Zr2Gd2O7 (Amm2, #38) by DFT (r2SCAN) => ΔHf -3.74 eV atom⁻¹
Y3Ge4 (Cmcm, #63) by DFT (r2SCAN) => ΔHf -0.87 eV atom⁻¹
TaVBC (Cmcm) by DFT-PBEsol => ΔHf -0.78 eV atom⁻¹
SrCs2O2 (R-3m, #166) by DFT (r2SCAN) => ΔHf -1.81 eV atom⁻¹
Cu3Sb (I-43d) by DFT (r2SCAN) => ΔHf 0.09 eV atom⁻¹; vs experimental value: Cu3Sb (phase not stated): formation enthalpy -2.5 kcal/mol (298 K)
PbHf2O5 (P-1) by DFT (r2SCAN) => ΔHf -3.06 eV atom⁻¹
SnIn2Rh2 (P21/m, #11) by DFT (r2SCAN) => ΔHf -0.47 eV atom⁻¹
Pd5Se4 (P21/c, #14) by DFT (r2SCAN) => ΔHf -0.32 eV atom⁻¹
CsCuZrSe3 (Cmcm) by r2SCAN+rVV10 => ΔHf -1.35 eV atom⁻¹
AlFeTa (Cmcm, #63) by DFT (r2SCAN) => ΔHf -0.31 eV atom⁻¹
RbAsS6 (Pc) by r2SCAN+rVV10 => ΔHf -0.36 eV atom⁻¹
Rb6BaBi4Hf4O18 (P2/m) by DFT (r2SCAN) => ΔHf -2.41 eV atom⁻¹
TbNiB (P4/nmm) by DFT (r2SCAN) => ΔHf -0.46 eV atom⁻¹
MoCrO4 (I41md, #109) by r2SCAN+U => ΔHf -2.16 eV atom⁻¹
Ni3Pd2Au (P-1) by DFT (r2SCAN) => ΔHf 0.01 eV atom⁻¹
AlInN2 (P1, #1) by r2SCAN+rVV10 => ΔHf -0.87 eV atom⁻¹
Al6Pt5O12 (P-62m, #189) by DFT (r2SCAN) => ΔHf -2.22 eV atom⁻¹
W2HfO6 (P21/c, #14) by DFT (r2SCAN) => ΔHf -2.63 eV atom⁻¹
LiBiO2 (Ibam) by hybrid DFT (HSE06) => ΔHf -1.46 eV atom⁻¹
LiBi3O8 (Immm) by r2SCAN+rVV10 => ΔHf -1.08 eV atom⁻¹
chalcopyrite SnZnAs2 (I-42d, #122) by DFT (r2SCAN) => ΔHf -0.26 eV atom⁻¹; vs experimental value: formation enthalpy -58.6 kJ/mol
Th8Au9In7 (F-43m) by DFT (r2SCAN) => ΔHf -0.70 eV atom⁻¹
Sn2Mg7Na2As8 (P-4m2, #115) by r2SCAN+rVV10 => ΔHf -0.59 eV atom⁻¹
Zn9C8H12Cl18 (C2) by DFT (r2SCAN) => ΔHf -0.85 eV atom⁻¹